Computed values

r2SCAN+rVV10 gives tetragonal (P42/nmc) ZrO2 co-doped with 6.25 at.% Ge and 6.25 at.% Ce (cation basis) (stress-free, one quasi-random Zr28Ge2Ce2O64 cell) a mean Bader charge of Ge of 2.48 e, a mean Bader charge of Zr of 2.70 e, a mean Bader charge of Ce of 2.43 e and a mean Bader charge of O of -1.33 e.